Within DFT (r2SCAN), NaCu3O2 (space group Ibam, #72) is found to have a conduction-band effective mass of 1.37 mₑ.